Computed values

MoPt5 (space group P2/m, #10) by DFT-HSE06 => average DOS within approximately ±0.4 eV of the Fermi level 0.771 states/eV per atom